{"formula": "bond scission SiHCl3* → SiHCl2* + Cl* on Ni/Si-terminated NiSi(111) bearing 1.9 coadsorbed dimethylaminopropoxide (dmap) per nm²", "case": "1.54 nm² cell, dmap: 1-dimethylamino-2-propoxide", "xc": "harmonic transition-state theory on rev-vdW-DF2", "remark": "this method missed its lab check on clean surfaces' barriers; the layer has a lower arrangement that the search missed; any barrier to entering the layer is left out; the saddle is mainly another motion than the bond's breaking", "log₁₀ of the reaction probability per gas-surface collision at 300 °C, without blocking by the layer": -5.0}
{"formula": "cubic gallium(III) antimonide", "case": "antimony monovacancy (V_Sb), q = +1, defect density 1×10²⁰ cm⁻³, RTA at 300 K, without phonon-carrier scattering", "xc": "PBEsol (partly with r²SCAN force constants) + T-matrix and Boltzmann transport", "remark": "the same calculation in r2SCAN missed its lab check on dopants that give free carriers; the defect's scattering is probably a little low; from a small supercell, whose images affect the defect strongly; the host's gap nearly or wholly closes in this functional; a lower structure may have been missed; this charge state may not be the stable one", "ν at 50% cumulative κL [THz]": 0.70, "phonon mean free path ℓ at which the normalised accumulated κ is 50% [nm]": 310}
{"formula": "amorphous hydrogenated silicon carbonitride (a-SiCN:H) containing 21 at.% hydrogen (Si46N32C26H28 model)", "case": "reaction Si-H + HCl → Si-Cl + H2 of one molecule with one Si-H bond, single 1.5 Å bond chosen as typical, d(Si–H) = 1.50 Å and d(Si–C) = 1.82, 1.84, 1.88 Å at the attacked Si, leaving H coordinated to 1 Si", "xc": "r²SCAN+rVV10", "remark": "this method missed its lab check on reaction energies; the glass is a bond-switching model; this glass's gap and easiest reactions may be those of defects", "overall reaction energy from the separated molecule and glass to the reacted glass and gaseous by-product (negative if exothermic) [eV]": -0.73}
{"formula": "In-Ga-Zn oxide (amorphous, 5:1:6 metal atomic ratio)", "case": "O atom (neighbours In at 2.08 Å (which has 5 O), In at 2.21 Å (5 O), Zn at 2.22 Å (6 O), In at 2.40 Å (5 O)), no defects, quench #7, broadening = 1 eV, energy calibrated to expt. ZnO peak", "xc": "r²SCAN with half a core hole", "remark": "not checked against measurements; a learned potential made the glass", "absolute height of the 1st of 3 peaks in the oxygen K-edge absorption spectrum [Mb]": 1.28, "O K-edge XAS peak cross-section (peak 2 of 3) [Mb]": 0.77, "σ_peak (O K-edge XAS, peak 3 of 3) [Mb]": 0.99}
{"formula": "In-Ga-Zn oxide (amorphous, 3:2:1 metal atomic ratio)", "case": "Ga atom (bonded to 4 O at 1.83 to 1.90 Å), defect-free quenched configuration #6", "xc": "r²SCAN with semicore states", "remark": "such values missed their lab check; a learned potential made the glass", "NQCC C_Q for Ga-71 [MHz]": 17.4}
{"formula": "a Ga vacancy near the interface of pseudomorphic Al0.25Ga0.75N on GaN(0001)", "case": "1.0 Å into the Al0.25Ga0.75N from interface 2, the N face, (000-1), of GaN against Al0.25Ga0.75N, at a site bonded to 4 N", "xc": "TASK", "remark": "one site in one model; the same calculation in HSE06 missed its lab check", "effective correlation energy U_eff at charge state -1 [eV]": 0.38, "effective correlation energy U_eff at charge state -2 [eV]": 0.41}
{"formula": "hexagonal tantalum disilicide (TaSi2)", "sg": "P6222, no. 180", "case": "freestanding 1.07-nm-diameter nanowire oriented along the [2-1-10] direction, periodic Ta10Si20 cell of 30 atoms, current parallel to the wire, at 300 K", "xc": "PBEsol + non-self-consistent spin-orbit coupling on rescaled r²SCAN geometries", "remark": "not checked against measurements; partly reconstructed from the ideal cut; functionals differ widely on its moments", "Sharvin conductance [G₀]": 2.49, "ballistic conductance per unit cross-sectional area [×10¹⁵ S/m²]": 0.215, "ballistic conductance per unit area relative to bulk": 0.577, "conductivity ratio σ/σ_bulk assuming equal, constant relaxation times": 0.182}
{"formula": "the reactant complex of the gas-phase ligand exchange RhF6 + TiCl4 → RhClF5 + TiCl3F", "case": "quartet", "xc": "ωB97X-D3(BJ)", "rhodium–fluorine distance for the bond that the reaction cleaves [Å]": 2.01, "Rh-F Mayer bond order (bond broken by the reaction)": 0.40, "titanium–chlorine distance for the bond that the reaction cleaves [Å]": 2.43, "Ti-Cl Mayer bond order (bond broken by the reaction)": 0.63, "Rh–Cl separation for the bond created by the reaction [Å]": 3.93, "Mayer bond index of the Rh-Cl bond that the reaction creates": 0.00}
{"formula": "tetragonal tungsten silicide (WSi2)", "sg": "I4/mmm, no. 139", "case": "vacancy-assisted iridium migration, W-site substitutional–vacancy pair, vacancy also on the W site", "xc": "optB86b-vdW on r²SCAN geometries", "remark": "not checked against measurements; may not be converged with the cell's size", "vacancy–solute binding energy, positive for attraction [eV]": 0.28}
{"formula": "(001)-oriented monoclinic HfO2 on amorphous SiO2", "case": "Hf atom (bonded to 5 O at 2.07 to 2.31 Å and 1 Hf at 3.16 Å; 1.8 Å from the defect's centre; 1.6 Å into the monoclinic HfO2 from the interface) at an O vacancy (charge -1; spin moment 1 μB; 0.8 Å into the monoclinic HfO2 from the interface) in a stack", "xc": "r²SCAN ΔSCF on HSE06 geometries", "remark": "atoms' shifts narrowly missed their lab check; one small model of the interface; the mean of any spin-split line; the frozen core made Hf's shifts 21% too large in test molecules", "Hf 4f core-level shift (CLS) referenced to the same atom in the defect-free cell [eV]": -1.49}
{"formula": "fluorine-terminated m-ZrO2(-111) with a F surface density of 18.0 nm⁻²", "case": "reaction ZrCl* + F* + HCl(g) → ZrCl2* + HF(g) at a top Zr atom (originally bonded to 6 F; already out on the surface, 6.4 Å from its lattice site), rebuilt surface, 1.33 nm² simulation cell", "xc": "r²SCAN+rVV10", "remark": "not checked against measurements; the surface has many rebuilt forms, and lower ones may exist; the surface is metastable, as it has a lower form", "reaction energy of the ligand's uptake [eV]": 0.25}
{"formula": "β-trisilicon tetranitride", "sg": "P63/m, no. 176", "case": "defect pair of a hafnium dopant on a silicon site and a carbon dopant on a silicon site, charge -1, spin 1/2, about Cs symmetry, nucleus: Si with 4 N at 1.73 to 1.78 Å, 2.89 Å from the atom with the most spin, mean of 2 alike", "xc": "DD-PBE0 on HSE06 geometries", "Voronoi spin population of the atom [electrons]": 0.023}
{"formula": "gaseous Hf(vinyl)4", "case": "name: tetravinylhafnium", "xc": "binary-encounter-Bethe (BEB) theory on G0W0 levels//ωB97X-D3(BJ)", "remark": "not checked against measurements", "k_ion (Maxwellian electrons, kBT = 2 eV) [m³/s]": 1e-15, "k_ion (Maxwellian electrons, kBT = 3 eV) [m³/s]": 7.5e-15, "k_ion (Maxwellian electrons, kBT = 5 eV) [m³/s]": 4.4e-14, "k_ion (Maxwellian electrons, kBT = 10 eV) [m³/s]": 2.1e-13}
{"formula": "bare (110)-oriented tantalum surface", "case": "ordered monolayer of the carboxylic acid C8H8O2 (R-COOH → RCOO* + ½ H2, R = benzyl), 4.35 molecules/nm², 2 per cell", "xc": "rev-vdW-DF2", "remark": "not checked against measurements; a carboxylate has bent over, and binds through its carbon too", "energy of reaction per attached molecule starting from the unfunctionalised substrate and the gas (negative if downhill) [eV]": -3.63, "reaction energy per unit area relative to the uncoated surface and gas-phase molecules (negative = favorable) [eV/nm²]": -15.8}
{"formula": "metal-insulator-metal stack (amorphous HfO2, TiN(001) electrodes)", "case": "Ti atom (bonded to 1 H at 1.77 Å and 6 N at 2.11 to 2.17 Å; bonded to the added H; 2.1 Å into the electrode from the electrode's outer plane) at interstitial H (3.2 Å into the electrode from the electrode's outer plane) in a stack", "xc": "PBEsol ΔSCF on r²SCAN geometries", "remark": "atoms' shifts narrowly missed their lab check; one small model of the interface; the stack has a lower, rebuilt form", "Ti 2p core-level shift (CLS) referenced to the same atom in the defect-free cell [eV]": -0.05, "initial-state Ti 2p binding energy shift relative to the same atom in the defect-free structure [eV]": -0.04, "screening part of the defect-induced Ti 2p core-level shift (same atom, with vs. without the defect) [eV]": -0.01}
{"formula": "(NH2 + H)/AlN(10-10) at full coverage (one NH2 atop each surface Al, one H atop each surface N)", "case": "band of the rock of CH3 bonded to C (mixed with the rock of CH3 bonded to N; the higher in wavenumber of 2 such; 2 modes per cell) at the reacting site after the step N-H* + Hf(NEtMe)4 → N-Hf(NEtMe)3* + HNEtMe, lateral cell size 0.9 nm²", "xc": "DFT (PBEsol)", "remark": "the product may have lower forms", "intensity-weighted mean harmonic frequency [1/cm]": 1051}
{"formula": "the aqueous cleavage of the Si-Si bond of SiH2F-SiH3 (a cluster model of silicon) by NH2O⁻", "case": "3 further explicit waters, etchant at 1 mol/L, associative path", "xc": "ωB97M-V/C-PCM//B3LYP-D4", "remark": "this method missed its lab check; no saddle was found, so a constrained structure stands in for it", "Gibbs free energy of the first transition state (Si-O bond formation) relative to the separated reactants at 25 °C [kJ mol⁻¹]": 27.6}
{"formula": "bare Ni(111)", "case": "ordered monolayer of the phosphonic acid C12H11O3P (R-PO(OH)2 → RPO3H* + ½ H2, R = biphenyl-4-yl), 3.85 molecules per nm², 2 per cell", "xc": "rev-vdW-DF2", "remark": "this kind of calculation missed its lab check", "film thickness from the topmost atom of the uncoated substrate to the topmost atom of the monolayer, ignoring hydrogen [Å]": 10.2}
{"formula": "the gas-phase ligand exchange Ir(acac)(cod) + AlCl3 → Ir(cod)Cl + Al(acac)Cl2", "case": "acac: acetylacetonate, cod: 1,5-cyclooctadiene", "xc": "ωB97M-V//ωB97X-D3(BJ)", "remark": "not checked against measurements; a lower saddle may exist", "singlet TS enthalpy at 298 K with respect to the isolated reactants (step 1 of 2) [kJ mol⁻¹]": -24.2}
{"formula": "alpha-gallium mononitride", "case": "defect pair of interstitial nitrogen and a silicon dopant on a gallium site, charge +1, Cs symmetry, local vibrational mode: the 11th highest of 11, in a phonon gap", "xc": "DFT (r2SCAN)", "remark": "its lab check passed, but had no case like this", "harmonic wavenumber shift Δν for ¹⁵N-for-¹⁴N substitution at the defect's nitrogen atom [1/cm]": -1.4, "isotopic shift Δν in the harmonic approximation (³⁰Si relative to ²⁸Si at the Si atom of the defect) [1/cm]": -2.7}
{"formula": "monoclinic HfO2", "sg": "P21/c", "case": "Ti on Hf's site next to interstitial N, charge 0, spin 1/2, about C1 symmetry, nucleus: O with 3 Hf at 2.05 to 2.09 Å, 3.17 Å from the atom with the most spin", "xc": "r²SCAN on HSE06 geometries", "remark": "this charge is never the stable one", "CQ(¹⁷O) [MHz]": -1.09, "Voronoi spin population of the atom [electrons]": 0.030}
{"formula": "alpha-aluminum(III) oxide", "sg": "R-3c, no. 167", "case": "defect pair of a magnesium dopant on an aluminum site and a fluorine dopant on an oxygen site, charge -1, spin 1/2, about C1 symmetry, nucleus: O with 4 Al at 1.85 to 2.02 Å, 2.02 Å from the atom with the most spin", "xc": "r²SCAN on HSE06 geometries", "remark": "this charge is never the stable one; in a test radical the isotropic part was over 25% off the all-electron value", "¹⁷O Fermi contact term [MHz]": -90.7, "anisotropic ¹⁷O hyperfine coupling constant b (A∥ = a + 2b) [MHz]": -5.38}
{"formula": "rutile TiO2 with 1 Ti replaced by La and 1 by V in a supercell of 16 formula units", "case": "most stable of the configurations tested, unstressed P1 structure, axes as in ideal rutile with a ≤ b", "xc": "DFT (PBEsol)", "remark": "not checked against measurements; the rutile cell is partly reconstructed; the rutile cell can't hold a distortion that may lower it; the cell is polar, so this may be a frozen ferroelectric's response; undoped rutile TiO2 comes out much too soft; includes local shifts around the defects", "P_ionic from formal oxidation states [μC/cm²]": 6.0}
{"formula": "(2×1)-reconstructed Si(100) surface with each dimer atom capped by a single I", "case": "etch step (*Si)2(*SiI)SiI + H2O(g) → (*Si)2(*SiI)Si(OH) + HI(g) (H2O replacing I), periodic slab with a lateral area of 1.18 nm²", "xc": "r²SCAN+rVV10", "remark": "includes the strain of a crowded layer; its k-points omit Γ, so the gap may be too wide", "E_HOMO − E_vac of the slab before reaction [eV]": -5.53, "energy of the lowest unoccupied state of the initial slab, referenced to vacuum [eV]": -4.13, "vacuum-aligned highest occupied level of the product slab, free of gaseous products [eV]": -5.47}